Calculated properties

a learned potential, quasi-harmonic to first order, on a structure that the potential relaxed and DFT didn't gives Cu₃Sb [P6₃/mmc, No. 194] a MLIP-predicted CLTE at T = 300 K, averaged over the three axes of 20.0 ×10⁻⁶ K⁻¹, a MLIP-predicted mode-averaged Gruneisen parameter at T = 300 K of 2.49, a thermal pressure coefficient αK_T at 300 K (MLIP) of 6.92 MPa/K, a linear thermal expansion coefficient along the a axis at 300 K from a machine-learning potential of 20.8 ×10⁻⁶ K⁻¹, an αb (300 K, MLIP) of 20.8 ×10⁻⁶ K⁻¹ and a thermal expansion coefficient along the c axis at 300 K from a machine-learned potential of 18.4 ×10⁻⁶ K⁻¹. a learned potential, quasi-harmonic to first order, on a structure that the potential relaxed and DFT didn't predicts that huebnerite MnWO₄ has a MLIP-predicted CLTE at T = 300 K, averaged over the three axes of 7.0 ×10⁻⁶ K⁻¹, a mean αL (ML potential, 300–1000 K) of 8.1 ×10⁻⁶ K⁻¹, a MLIP-predicted mode-averaged Gruneisen parameter at T = 300 K of 1.09 and a thermal pressure coefficient αK_T at 300 K (MLIP) of 2.92 MPa/K. As measured, it has a linear thermal expansion coefficient of 7.7 10⁻⁶/K. PET-OMat, quasi-harmonic to first order (on a structure that the potential relaxed and DFT didn't) predicts that ScNiCu₃Ag [R3m, No. 160] has a MLIP-predicted CLTE at T = 300 K, averaged over the three axes of 15.7 ×10⁻⁶ K⁻¹, a mean αL (ML potential, 300–1000 K) of 16.3 ×10⁻⁶ K⁻¹, a MLIP-predicted mode-averaged Gruneisen parameter at T = 300 K of 1.96, a linear thermal expansion coefficient along the a axis at 300 K from a machine-learning potential of 15.3 ×10⁻⁶ K⁻¹, an αb (300 K, MLIP) of 15.3 ×10⁻⁶ K⁻¹ and a thermal expansion coefficient along the c axis at 300 K from a machine-learned potential of 16.4 ×10⁻⁶ K⁻¹. a learned potential, quasi-harmonic to first order, on a structure that the potential relaxed and DFT didn't gives Cd₂SiO₄ [Fddd, No. 70] a MLIP-predicted CLTE at T = 300 K, averaged over the three axes of 8.3 ×10⁻⁶ K⁻¹, a mean αL (ML potential, 300–1000 K) of 9.5 ×10⁻⁶ K⁻¹, a MLIP-predicted mode-averaged Gruneisen parameter at T = 300 K of 1.28, a thermal pressure coefficient αK_T at 300 K (MLIP) of 3.15 MPa/K, a linear thermal expansion coefficient along the a axis at 300 K from a machine-learning potential of 8.9 ×10⁻⁶ K⁻¹ and an αb (300 K, MLIP) of 13.3 ×10⁻⁶ K⁻¹. a learned potential, quasi-harmonic to first order, on a structure that the potential relaxed and DFT didn't gives W₅GaSi₂ [I4/mcm, No. 140] a MLIP-predicted CLTE at T = 300 K, averaged over the three axes of 6.8 ×10⁻⁶ K⁻¹, a mean αL (ML potential, 300–1000 K) of 7.2 ×10⁻⁶ K⁻¹, a MLIP-predicted mode-averaged Gruneisen parameter at T = 300 K of 2.00, a thermal pressure coefficient αK_T at 300 K (MLIP) of 5.19 MPa/K, a linear thermal expansion coefficient along the a axis at 300 K from a machine-learning potential of 3.9 ×10⁻⁶ K⁻¹ and an αb (300 K, MLIP) of 3.9 ×10⁻⁶ K⁻¹. PET-MAD, quasi-harmonic to first order (on a structure that the potential relaxed and DFT didn't) predicts that LaRuPO [P4/nmm] has a MLIP-predicted CLTE at T = 300 K, averaged over the three axes of 7.8 ×10⁻⁶ K⁻¹, a mean αL (ML potential, 300–1000 K) of 8.5 ×10⁻⁶ K⁻¹, a MLIP-predicted mode-averaged Gruneisen parameter at T = 300 K of 1.08, a linear thermal expansion coefficient along the a axis at 300 K from a machine-learning potential of 9.6 ×10⁻⁶ K⁻¹, an αb (300 K, MLIP) of 9.6 ×10⁻⁶ K⁻¹ and a thermal expansion coefficient along the c axis at 300 K from a machine-learned potential of 4.1 ×10⁻⁶ K⁻¹. PET-OMat, quasi-harmonic to first order (on a structure that the potential relaxed and DFT didn't) gives Cs2KVF6 [Fm-3m] a MLIP-predicted CLTE at T = 300 K, averaged over the three axes of 28.3 ×10⁻⁶ K⁻¹, a MLIP-predicted mode-averaged Gruneisen parameter at T = 300 K of 1.41, a linear thermal expansion coefficient along the a axis at 300 K from a machine-learning potential of 28.3 ×10⁻⁶ K⁻¹, an αb (300 K, MLIP) of 28.3 ×10⁻⁶ K⁻¹ and a thermal expansion coefficient along the c axis at 300 K from a machine-learned potential of 28.3 ×10⁻⁶ K⁻¹. a learned potential, quasi-harmonic to first order, on a structure that the potential relaxed and DFT didn't gives Ti3W2Ga3H [P63/mcm] a MLIP-predicted CLTE at T = 300 K, averaged over the three axes of 11.9 ×10⁻⁶ K⁻¹, a mean αL (ML potential, 300–1000 K) of 13.0 ×10⁻⁶ K⁻¹, a MLIP-predicted mode-averaged Gruneisen parameter at T = 300 K of 2.33, a thermal pressure coefficient αK_T at 300 K (MLIP) of 6.03 MPa/K, a linear thermal expansion coefficient along the a axis at 300 K from a machine-learning potential of 11.2 ×10⁻⁶ K⁻¹ and an αb (300 K, MLIP) of 11.2 ×10⁻⁶ K⁻¹.